Calculated properties

| Formula | Space group | System | Method | EA [eV] |
|---|---|---|---|---|
| BeZnSi2As4 (110) | I-4, No. 82 | ZnSiAs2 termination above BeSiAs2, from the bulk band edges | HSE06 hybrid DFT | 3.70 |